Computed values

CsFeCr$_{2}$O$_{8}$ (cesium iron chromium oxide) (P$\bar{3}$, trigonal)
functional: r2SCAN+U
heat of formation: -1.82 eV per atom

intermetallic Cu$_{2}$AgAu (Fm$\bar{3}$m, cubic)
functional: DFT-r2SCAN
heat of formation: 0.01 eV per atom

LaCrGe$_{3}$ (lanthanum chromium germanide) (P6$_{3}$/mmc, hexagonal)
functional: DFT-r2SCAN
heat of formation: -0.50 eV per atom

cobaltomenite (CoSeO3·2H2O)
functional: r2SCAN+U
heat of formation: -1.11 eV per atom
experiment: formation enthalpy -1115.6 kJ/mol for CoSeO3(H2O)2 (single crystal, 298.15 K, solution calorimetry)

intermetallic Y$_{2}$ZnIn$_{2}$ (C2/m, monoclinic)
functional: DFT-r2SCAN
heat of formation: -0.57 eV per atom

RbPbInTe$_{3}$ (rubidium lead indium telluride) (Cmcm, orthorhombic)
functional: r2SCAN+rVV10
heat of formation: -0.72 eV per atom

GdCmZr$_{2}$O$_{7}$ (Imma, orthorhombic)
functional: DFT-r2SCAN
heat of formation: -3.70 eV per atom

intermetallic MoPdPt (Pmmm, orthorhombic)
functional: DFT-r2SCAN
heat of formation: -0.25 eV per atom